Q: What does r2SCAN give for orthorhombic Nb2MoCN2 (Pmm2)?
A: The shear modulus is 234 GPa and the Young's modulus is 571 GPa.

Task: estimate the r2SCAN+rVV10 result for rhombohedral KLaSe2 (R-3m).
Answer: shear modulus 22 GPa and Young's modulus 56 GPa

Q: What does PBEsol give for LaGa5Pb (P4/nmm)?
A: The shear modulus is 22 GPa and the Young's modulus is 57 GPa.

Task: estimate the r2SCAN+rVV10 result for tetragonal ScZrP2 (P4/nmm).
Answer: shear modulus 82 GPa and Young's modulus 201 GPa

Q: What does r2SCAN+rVV10 give for CsCoGaRuO6 (C2221)?
A: The shear modulus is 27 GPa and the Young's modulus is 71 GPa.

Task: estimate the r2SCAN result for trigonal Ni8Ag5ZnIn16 (P3m1).
Answer: shear modulus 43 GPa and Young's modulus 112 GPa

Task: estimate the r2SCAN result for CuBS2 (Pna21).
Answer: shear modulus 67 GPa and Young's modulus 170 GPa

Task: estimate the r2SCAN result for RbLiAl8V2O18 (P-3m1).
Answer: shear modulus 39 GPa and Young's modulus 98 GPa

Task: estimate the r2SCAN result for monoclinic CoRuP2 (P21).
Answer: shear modulus 112 GPa and Young's modulus 286 GPa

Q: What does r2SCAN give for Cs2InCrF6 (Fm-3m)?
A: The shear modulus is 15 GPa and the Young's modulus is 40 GPa.

Task: estimate the r2SCAN+rVV10 result for rhombohedral Mg3SiPo (R-3m).
Answer: shear modulus 18 GPa and Young's modulus 45 GPa

Q: What does PBEsol give for triclinic Ta48Ge15Sb (P1)?
A: The shear modulus is 80 GPa and the Young's modulus is 213 GPa.

Task: estimate the r2SCAN+rVV10 result for monoclinic Sn(SO4)F2 (P21/c).
Answer: shear modulus 37 GPa and Young's modulus 89 GPa

Task: estimate the r2SCAN result for tetragonal NaMn4Ge2 (P4/nmm).
Answer: shear modulus 32 GPa and Young's modulus 76 GPa

Q: What does r2SCAN+rVV10 give for trigonal Zn2ScTe4 (P-3m1)?
A: The shear modulus is 8.1 GPa and the Young's modulus is 22.8 GPa.

Q: What does r2SCAN+rVV10 give for tetragonal CsCuMoTe4 (I-4)?
A: The shear modulus is 12 GPa and the Young's modulus is 31 GPa.